Calculated properties

crystal & space group & case & method & remark & vertical emission energy for recombination of a valence band hole with the defect in charge state +5 [eV] & E_opt (vertical), hole photoionization to the valence band from charge +6 [eV] \\
\hline
monoclinic HfO2 & P2_1/c & C_O center, 3-coordinate O site, mean O–Hf bond length 2.08 Å, spin-only moments 0 μB (charge +6) and 1 μB (charge +5) & DD-r2SCAN & it has rearranged away from the named sites; one charge is never the lowest (negative U); an unsure charge correction; the host also self-traps holes; such values missed their lab check & 0.80 & 4.86 \\